W2CuNi (space group Pmm2); PBEsol; average DOS within approximately ±0.2 eV of the Fermi level 0.732 states/eV per atom; mean magnitude of the group velocity on the Fermi surface 3.420 10⁵ m/s
HfZrCoNi (space group Amm2), ε_biax = -2% in the (001) plane; r2SCAN+rVV10; average DOS within approximately ±0.2 eV of the Fermi level 0.728 states/eV per atom; mean magnitude of the group velocity on the Fermi surface 3.124 10⁵ m/s; E_strained − E_unstrained 7.540 meV per atom; mean biaxial stress (tension positive) -4.271 GPa
Mo2Ru3Ni (space group P-6m2), [11-20]–[1-100] shear strain: +4.5%; PBEsol; average DOS within approximately ±0.2 eV of the Fermi level 1.185 states/eV per atom; spin polarization P close to the Fermi level -3.67 %; largest local spin magnetic moment μ_spin 0.086 μB; E_strained − E_unstrained 9.963 meV per atom; shear stress 5.052 GPa
LaPdGaSi (space group R3m); LDA; average DOS within approximately ±0.2 eV of the Fermi level 0.456 states/eV per atom; mean magnitude of the group velocity on the Fermi surface 5.074 10⁵ m/s
Sn3TaC (space group Pm-3m); LDA+SOC; average DOS within approximately ±0.2 eV of the Fermi level 0.818 states/eV per atom
SrLa2AlN (space group P4/mmm); HSE06; average DOS within approximately ±0.2 eV of the Fermi level 0.398 states/eV per atom; VRH shear modulus G 42.67 GPa; Young's modulus (Voigt–Reuss–Hill average) 103.8 GPa; c11 119.6 GPa; c12 46.32 GPa; c13 28.44 GPa
TaRhAu2 (space group P4/mmm), in the TaRhNi2 lattice; MS-PBEl; average DOS within approximately ±0.2 eV of the Fermi level 1.053 states/eV per atom; mean magnitude of the group velocity on the Fermi surface 2.747 10⁵ m/s
Hf3Se4Te2 (space group C2/m), -3% biaxial strain in the (100) plane; optB88-vdW; average DOS within approximately ±0.2 eV of the Fermi level 0.161 states/eV per atom; E_strained − E_unstrained 12.09 meV per atom; mean biaxial stress (tension positive) -2.073 GPa
NiPtAl2 (space group P4/mmm), under uniaxial strain of -0.8% in the [001] direction; GAM; average DOS within approximately ±0.2 eV of the Fermi level 0.399 states/eV per atom; mean magnitude of the group velocity on the Fermi surface 7.039 10⁵ m/s; E_strained − E_unstrained 0.129 meV per atom; applied uniaxial stress (σ > 0 for tension) -0.482 GPa
Ca2YS3 (space group P-3m1); OFR2; average DOS within approximately ±0.2 eV of the Fermi level 0.228 states/eV per atom
hexagonal ZrO (space group P-62m), +0.8% uniaxial strain along [1-100]; HSE06; average DOS within approximately ±0.2 eV of the Fermi level 0.019 states/eV per atom; E_strained − E_unstrained 0.811 meV per atom; applied uniaxial stress (σ > 0 for tension) 2.564 GPa
Ir2MgGa (space group Fm-3m); LDA; average DOS within approximately ±0.2 eV of the Fermi level 0.288 states/eV per atom; mean magnitude of the group velocity on the Fermi surface 8.861 10⁵ m/s
hexagonal Pd2Ge; PBEsol; average DOS within approximately ±0.2 eV of the Fermi level 0.218 states/eV per atom
Zr2BiSb (space group R3m), uniaxially strained by -2.25% along [0001], zero transverse strain; AM05; average DOS within approximately ±0.2 eV of the Fermi level 0.297 states/eV per atom; mean magnitude of the group velocity on the Fermi surface 2.999 10⁵ m/s
Zn3GaAl (space group P63mc); r2SCAN (remark: doubtful: the k-mesh, or the interpolation on it, may be too coarse); average DOS within approximately ±0.2 eV of the Fermi level 0.205 states/eV per atom
CoZnSi (space group P21/m), in the CoAlSi lattice; r2SCAN; average DOS within approximately ±0.2 eV of the Fermi level 0.409 states/eV per atom